Ba4GaI2Br [P2/m] was studied in r²SCAN+rVV10, where its volume-normalised absorption cross-section of a small spherical particle in water over 400–700 nm equals 23 μm²/μm³ and its volume-normalised absorption cross-section of a small spherical particle in water over 700–1350 nm equals 17 μm²/μm³. Pr6Ti2O6S7 [P21/m] was studied in DFT-r2SCAN, where its effective mass of electrons along the crystallographic b axis equals 0.59 mₑ, its electron effective mass m* along a direction tilted 2° from the reciprocal axis a* equals 1.3 mₑ and its electron effective mass me* at 2° from c equals 1.9 mₑ.